We ran PBEsol on monoclinic Be2MgS3 (Cc) and found that its calculated lowest direct bandgap is 3.172 eV.

We ran PBEsol on orthorhombic Ru7Nb (Cmm2) (remark: without LO-TO splitting) and found that its maximum zone-center phonon frequency (no LO-TO splitting) is 254 cm-1.